Calculated properties

OH-terminated amorphous Al2O3 (7.2 OH nm⁻²), reaction O-H* + AlMe2(OiPr) → O-AlMe2* + iPrOH (AlMe2(OiPr) = isopropoxodimethylaluminium) at a full inhibitor layer of (dimethylamino)trimethylsilane (bound by SiMe3(NMe2) + H* → SiC3H9* + C2H7N; 2.7 per nm²), 1.11 nm² cell, gas at 10 Pa by transition-state theory on ωB97M-V//r2SCAN+rVV10 (remark: not checked against measurements; one patch of a glass that a learned potential made; the slab has a lower form; the top may be a constrained point on the way into the layer; with estimated vibrations) -> common logarithm of the net per-site reaction rate in s⁻¹ at 150 °C, competition from other reactions ignored -0.6, common logarithm of the net per-site reaction rate in s⁻¹ at 250 °C, competition from other reactions ignored -1.3, common logarithm of the net per-site reaction rate in s⁻¹ at 350 °C, competition from other reactions ignored -1.8
amorphous HfO2 with 6.7 OH per nm², reaction [C4H9S]* + Y(MeCp)3 → MeCp* + [C4H9S]Y(MeCp)2 (Y(MeCp)3 = tris(methylcyclopentadienyl)yttrium) at a full inhibitor layer of butanethiol (bound by BuSH + OH* → C4H9S* + H2O; 3.3 per nm²), 1.19 nm² cell, gas at 10 Pa by transition-state theory on HSE06-D3(BJ)//r2SCAN+rVV10 (remark: not checked against measurements; from a constrained structure, not a true saddle; one patch of a glass that a learned potential made; with estimated vibrations) -> log10 of the reaction probability at 250 °C -11.3
clean Cu(111) surface, reaction [C3H4F3S]* + HfCl4 → Cl* + [C3H4F3S]HfCl3 at a full inhibitor layer of CF3C2H4SH (bound by CF3C2H4SH → C3H4SF3* + ½ H2; 6.1 per nm²), 1.48 nm² cell, gas at 10 Pa by transition-state theory on rev-vdW-DF2//r2SCAN+rVV10 (remark: not checked against measurements; a higher saddle may lie on the way; a surface atom is drawn up, over an unknown barrier; an inhibitor lifts off the surface, over an unknown barrier; from a constrained structure, not a true saddle; the products lie above the transition state; the separated products may be too high; with estimated vibrations) -> common logarithm of the net per-site reaction rate in s⁻¹ at 150 °C, competition from other reactions ignored -25.4, common logarithm of the net per-site reaction rate in s⁻¹ at 250 °C, competition from other reactions ignored -20.5, common logarithm of the net per-site reaction rate in s⁻¹ at 350 °C, competition from other reactions ignored -17.2
amorphous SiO2 with 4.1 OH/nm² after O-H* + Ru(cymene)(chd) → O-Ru(cymene)(chd·H)*, H2 adsorbed, 1.45 nm² cell by ωB97M-V//r2SCAN+rVV10 (remark: not checked against measurements; one patch of a glass that a learned potential made; the precursor's own reaction is doubtful; the slab has a lower form) -> molecular E_ads, negative for exothermic adsorption -0.18 eV
clean Rh(111) surface, reaction C4H9S* → C4H8 + SH* at a full inhibitor layer of butanethiol (bound by BuSH → C4H9S* + ½ H2; 7.0 per nm²), 0.99 nm² cell by transition-state theory on r2SCAN+rVV10 (remark: this method missed its lab check on layers' densities and losses; a higher saddle may lie on the way; a lower path may exist; r2SCAN+rVV10's magnetism here may be an artefact; with estimated vibrations) -> Arrhenius E_a of the forward reaction at 250 °C 2.29 eV, log10 of the forward Arrhenius prefactor in s⁻¹ at 250 °C 12.8, log10(k_f/s⁻¹) at 250 °C -9.3, log10 of the rate constant of the reverse reaction in s⁻¹ at 250 °C -1.7
bare Ru(0001), reaction [C4H11O3Si]H* + HfCp(NMe2)3 → [C4H11O3Si]Hf(C5H5)(NMe2)2* + HNMe2 (HfCp(NMe2)3 = (cyclopentadienyl)tris(dimethylamido)hafnium) at a full inhibitor layer of butyltrihydroxysilane (bound by Si(nBu)(OH)3 → SiC4H11O3* + ½ H2; 5.1 per nm²), 1.57 nm² cell by rev-vdW-DF2//r2SCAN+rVV10 (remark: not checked against measurements; from a constrained structure, not a true saddle) -> E_TS − E(separated reactants) 3.72 eV, activation barrier from the adsorbed state 4.36 eV
clean W(110) surface, reaction C3H7O* + H2O → iPrOH + OH* at a full inhibitor layer of isopropanol (bound by iPrOH → C3H7O* + ½ H2; 4.0 per nm²), 1.48 nm² cell, gas at 10 Pa by transition-state theory on rev-vdW-DF2//r2SCAN+rVV10 (remark: r2SCAN+rVV10 missed its lab check on layers' densities and losses; includes a rearrangement of the surface; the loss may only thin the layer; the top comes before the co-reactant splits) -> common logarithm of the net per-site reaction rate in s⁻¹ at 150 °C, competition from other reactions ignored -0.9, common logarithm of the net per-site reaction rate in s⁻¹ at 250 °C, competition from other reactions ignored 0.5, common logarithm of the net per-site reaction rate in s⁻¹ at 350 °C, competition from other reactions ignored 1.2, common logarithm of the net per-site reaction rate in s⁻¹ at 450 °C, competition from other reactions ignored 1.3
native oxide of Co metal (wurtzite CoO(0001) model, 5.7 bridging OH groups per nm²), reaction O-[C6H11]* + Ru(EtCp)2 → O-Ru(EtCp)* + [C6H11]EtCp* (Ru(EtCp)2 = bis(ethylcyclopentadienyl)ruthenium) at a full inhibitor layer of 3-hexyne (bound by hexyne + H* → C6H11*; 2.8 per nm²), less one molecule per cell,, 1.40 nm² cell by r2SCAN+rVV10 (remark: not checked against measurements; a higher saddle may lie on the way; an unconfirmed saddle) -> E_TS − E(separated reactants) 2.42 eV, activation barrier from the adsorbed state 3.35 eV